Simulation summary

HSE06 (relaxed in HSE06) gives amorphous gallium zinc oxide (5:1 Ga:Zn) with one O replaced by F (on a host O site, original nearest neighbours Ga (1.90 Å), Ga (1.92 Å), Zn (2.01 Å) and Zn (2.12 Å)) (remark: a learned potential made the glass; not checked against measurements; one site in one model; includes a lasting rearrangement of the glass) a ΔE_rxn of O vacancy filling (½F2 reference, charge 0 → +1, EF = EC, negative when favored) of -4.25 eV.
rev-vdW-DF2 predicts that an ordered monolayer of C6H6O (R-OH → RO* + H*, R = phenyl, H* on a surface anion) on clean rutile TiO2 (110) surface (grafting density 5.23 molecules/nm², 2 per simulation cell) (remark: this kind of calculation missed its lab check; sensitive to the slab's thickness; such changes were mostly too negative; not every molecule is bonded to the surface; protons moved, so the layer isn't quite the equation's product) has a change in work function after coating, taken as the vacuum-level step with band bending neglected of -1.36 eV.
r2SCAN on PBEsol geometries predicts that amorphous Ru36Mo54N10 (melt-quenched) (remark: a learned potential made the glass) has a density of states at the Fermi energy N(EF) of 0.76 states/(eV atom).
PBEsol on HSE06 geometries gives Ag on Zn's site next to Li on Zn's site in wurtzite ZnO (P63mc) (charge -1, spin 1/2, about Cs symmetry, nucleus: O with 1 Li at 1.92 Å and 3 Zn at 1.93 Å, 4.6 Å from the atom with the most spin) an isotropic hyperfine interaction with the oxygen-17 nucleus of -1.06 MHz, an axial component of the ¹⁷O hyperfine tensor, (A∥ − A_iso)/2 of -2.45 MHz, a ¹⁷O quadrupole coupling constant of 3.16 MHz and a local spin population from Voronoi analysis of 0.014 electrons.
PBEsol on r2SCAN geometries gives the point defect Rh_Si in NbSi2 (P6_222) (element-rich limits at μi = μi(pure element) or where a vacancy formation energy reaches zero, other compounds neglected) (remark: not checked against measurements) a Rh impurity formation energy in the Nb-rich limit, referenced to bulk Rh of 0.31 eV and a Rh impurity formation energy in the Si-rich limit, referenced to bulk Rh of 1.30 eV.
r2SCAN predicts that Ti on W's site in amorphous W50Si20N30 (mean over sites) (remark: not checked against measurements; a learned potential made the glass; some hops don't start from their lowest state; sites were chosen for an easy hop of the host's atom) has a binding energy to a neighboring W vacancy (positive = attractive) of 0.25 eV and a relative activation energy for vacancy hopping vs W (barrier difference less binding) of -0.69 eV.
LAK on r2SCAN geometries predicts that a Zn atom (bonded to 4 O; 2.70 Å from the defect) at an O vacancy (charge +2; the missing O was bonded to 2 Ga and 1 Zn; nearest metals Ga at 2.0 Å, Zn at 2.1 Å, Zn at 2.7 Å, Ga at 3.2 Å and Ga at 3.2 Å) in amorphous 2:3:1 indium-gallium-zinc oxide (remark: such values missed their lab check; a learned potential made the glass; includes a lasting rearrangement of the glass) has a C_Q(⁶⁷Zn) of 29.7 MHz.
r2SCAN-D4//ωB97X-D3(BJ) predicts that the reactant complex of the gas-phase protolysis WBr5 + (CH3)2NNH2 → W(CH3N(CH3)NH)Br4 + HBr (doublet) (remark: not checked against measurements; strong spin-orbit coupling is left out) has a H − H(separated reactants) at 298 K of -102.5 kJ mol⁻¹.
r2SCAN+rVV10//rev-vdW-DF2 predicts that RuAl(110), Al/Ru-terminated: CN* → C* + N* (remark: the same calculation in rev-vdW-DF2 missed its lab check; the surface itself rearranges; the slab's lower magnetic state isn't used) has an activation barrier relative to the adsorbed reactant of 1.45 eV.
r2SCAN on r2SCAN+rVV10 geometries predicts that an O atom (in C2H5O2; bonded to C, and to Si of the surface) of reacted acetic acid (turned into C2H5O2 (with H from the slab, on Si)) on α-cristobalite-phase SiO2(101) with 4.9 surface Si-H species per nm² (adsorbed at an areal density of 0.61/nm²) (remark: other products may be lower) has a ground-state partial charge on O from Bader analysis of -1.40 e, a final-state partial charge on O from Bader analysis, including the charge of the core hole of -0.79 e and a screening electrons gained by the adsorbate with the core hole (Bader count, which overstates charge transfer) of 0.16.
ωB97M-V/C-PCM//B3LYP-D4 predicts that water-induced Mo–O bond scission in aqueous MoO2(OH)-OMoO2OH (a molecular model of MoO3) (1 extra explicit H2O, pure water, hydrolysis) (remark: this method missed its lab check; includes the metal's uptake of water; the metal may hold too few waters; forms with a further bridge, which can be much lower, were left out) has a Gibbs free energy of the reactant complex relative to the separated reactants at 25 °C of -24.2 kJ mol⁻¹, a Gibbs energy of the transition state relative to the separated reactants (Mo-O breaks and 2 H transfers, 25 °C) of 23.7 kJ/mol and a ΔG(separated reactants → product complex) at 25 °C of 21.6 kJ mol⁻¹.
HISS + transition-state theory with a kT/h prefactor predicts that a near-interface oxygen vacancy in the a-Al2O3/ZnO(11-20) stack (3.8 Å into the ZnO from interface 1, total charge 0, reaction: the O vacancy + H2 → 2 H on its cations) (remark: one path at one site in one model; not checked against measurements) has a log10(kf/s⁻¹) with zero-point energy correction at 125 °C of 10.0, a log10(kf/s⁻¹) with zero-point energy correction at 400 °C of 11.4, a log10(k_reverse [s⁻¹]) at 125 °C, incl. ZPE of -10.3 and a log10(k_reverse [s⁻¹]) at 400 °C, incl. ZPE of -0.6.
r2SCAN gives an O atom (bonded to 2 In and 1 Ga; 2.80 Å from the defect) at an O vacancy with one H 2.1 Å away (charge -1; as H on metal; the missing O was bonded to 1 In and 3 Zn; the metals nearest to the vacant site are Zn at 1.6 Å, Zn at 1.9 Å, In at 2.0 Å, Zn at 2.7 Å and Zn at 3.3 Å) in amorphous 3:1:1 indium-gallium-zinc oxide (remark: such values missed their lab check; a learned potential made the glass; it may ionize in a larger cell; metals trap two of the electrons, and in HSE06 such forms are almost never as stable as charge +1) a C_Q (e²qQ/h) of ¹⁷O of 3.05 MHz and an EFG asymmetry parameter η of 0.78.
rev-vdW-DF2 gives cyclo[CH(CH2CH3)CH2CH2CH2CH2] adsorbed on Ir(100) (remark: this method missed its lab check on binding energies) a Gibbs free energy change on adsorption (harmonic) at 200 °C and 10 Pa of 0.26 eV, a Gibbs free energy change on adsorption (harmonic) at 300 °C and 10 Pa of 0.53 eV and a Gibbs free energy change on adsorption (harmonic) at 400 °C and 10 Pa of 0.79 eV.
LAK on r2SCAN geometries predicts that an O atom (bonded to 1 Ga and 2 Zn; 2.98 Å from the defect) at an O vacancy (charge 0; the missing O was bonded to 1 Ga and 3 Zn; nearest metals Zn at 1.4 Å, Zn at 1.8 Å, Zn at 1.9 Å, Ga at 3.0 Å and Zn at 3.4 Å) in amorphous ternary oxide containing gallium and zinc in a mole ratio of 1 to 5 (remark: such values missed their lab check; a learned potential made the glass; includes a lasting rearrangement of the glass) has a C_Q (e²qQ/h) of ¹⁷O of -4.35 MHz.
harmonic transition-state theory on r2SCAN+rVV10//rev-vdW-DF2 predicts that Ru(tmm)(CO)3(ads) → Ru(CO)3(ads) + tmm(ads) on H-precovered (11.8 per nm²) Ru(10-15) (1.69 nm² cell, tmm: trimethylenemethane) (remark: the same calculation in rev-vdW-DF2 missed its lab check on clean surfaces' barriers; may be too fast, as any rise to the separated fragments isn't counted) has a base-10 logarithm of the reaction probability per incident gas molecule at 300 °C, if not blocked by the layer of 0.0.